{"formula": "HfPd3Pt4", "sg": "Immm, #71", "xc": "DFT (r2SCAN)", "interband imaginary permittivity ε″ at 0.5 eV": 84, "interband imaginary permittivity ε″ at 0.75 eV": 67, "interband imaginary permittivity ε″ at 1 eV": 56, "interband imaginary permittivity ε″ at 1.25 eV": 41, "interband imaginary permittivity ε″ at 1.5 eV": 33, "interband imaginary permittivity ε″ at 2 eV": 27}